| formula | case | method | remark | ⁷¹Ga C_Q [MHz] |
|---|---|---|---|---|
| amorphous-phase InGaZnO4 | Ga atom (bonded to 4 O; 3.57 Å from the defect) at an O vacancy (charge +2; the missing O was bonded to 2 In and 1 Ga; nearest metals In at 2.3 Å, In at 2.5 Å, Ga at 3.0 Å, In at 3.2 Å and Ga at 3.4 Å) | HSE06 on r2SCAN geometries | such values missed their lab check; a learned potential made the glass | 14.8 |